Calculated properties

Ba2O(O2) (C2/m), (10-1) surface
functional: r²SCAN+rVV10
E_surf: 0.5 J m⁻²

rhombohedral cadmium orthoborate (Cd₃(BO₃)₂) (R3̄c), (011̄5)-oriented surface
functional: r²SCAN
E_surf: 0.6 J m⁻²

LiBiO3 (Pccn)
functional: r²SCAN+rVV10
ρ: 7.57 g cm⁻³
formation energy with respect to competing phases: -6 meV/atom
cohesion energy: 3.94 eV/atom

tetragonal Ti₂CoAl₃(001) surface (P4/mmm)
functional: r²SCAN
E_surf: 2.2 J m⁻²